Simulation summary

r2SCAN+rVV10 gives a free-standing (001) film of 8 cation layers cut from non-polar orthorhombic (Pbcn) Hf0.5Zr0.5O2 (indexed on a 5.0 × 5.7 × 5.2 Å cell, Hf and Zr in alternate planes, bare) (remark: not checked against measurements) a tensile (+) or compressive (−) surface stress along the cell's 4.95 Å axis of 1.23 N/m, a τ⊥ (surface stress normal to the 4.95 Å cell edge, tension positive) of -1.53 N/m and a surface shear stress magnitude along the 4.95 Å cell vector of 0.00 N/m.